Calculated properties

With DFT-LDA, we obtain for a 5-layer stack of H-MoTe2 in AbA BcB AbA CaC AbA stacking (sites lettered from the bottom, anions in capitals) (remark: not checked against measurements) a perpendicular separation of neighbouring atomic planes across the gap between layers 1 and 2 from the bottom of 3.330 angstrom, a perpendicular separation of neighbouring atomic planes across the gap between layers 2 and 3 from the bottom of 3.339 angstrom, a perpendicular separation of neighbouring atomic planes across the gap between layers 3 and 4 from the bottom of 3.344 angstrom and a perpendicular separation of neighbouring atomic planes across the gap between layers 4 and 5 from the bottom of 3.335 angstrom.
Calculations on a 6-layer stack of BN in Ab Ca Ab Bc Ca Ab stacking (stacking written from the bottom layer up, anion sites capitalized) with optB86b-vdW (remark: not checked against measurements) yield a perpendicular separation of neighbouring atomic planes across the gap between layers 1 and 2 from the bottom of 3.255 angstrom, a perpendicular separation of neighbouring atomic planes across the gap between layers 2 and 3 from the bottom of 3.247 angstrom, a perpendicular separation of neighbouring atomic planes across the gap between layers 3 and 4 from the bottom of 3.249 angstrom, a perpendicular separation of neighbouring atomic planes across the gap between layers 4 and 5 from the bottom of 3.250 angstrom and a perpendicular separation of neighbouring atomic planes across the gap between layers 5 and 6 from the bottom of 3.258 angstrom.
Calculations on a 4-layer stack of GaS in AbbA BccB CbbC AccA stacking (sites lettered from the bottom, anions in capitals) with DFT-LDA (remark: not checked against measurements) yield a perpendicular separation of neighbouring atomic planes across the gap between layers 1 and 2 from the bottom of 3.015 angstrom, a perpendicular separation of neighbouring atomic planes across the gap between layers 2 and 3 from the bottom of 3.059 angstrom and a perpendicular separation of neighbouring atomic planes across the gap between layers 3 and 4 from the bottom of 3.015 angstrom.
With r2SCAN+rVV10, we obtain for a WS2 6-layer with stacking sequence AbA/BcB/AbA/CaC/AbA/BcB (stacking written from the bottom layer up, anion sites capitalized) a perpendicular separation of neighbouring atomic planes across the gap between layers 1 and 2 from the bottom of 3.133 angstrom, a perpendicular separation of neighbouring atomic planes across the gap between layers 2 and 3 from the bottom of 3.121 angstrom, a perpendicular separation of neighbouring atomic planes across the gap between layers 3 and 4 from the bottom of 3.120 angstrom, a perpendicular separation of neighbouring atomic planes across the gap between layers 4 and 5 from the bottom of 3.120 angstrom and a perpendicular separation of neighbouring atomic planes across the gap between layers 5 and 6 from the bottom of 3.131 angstrom.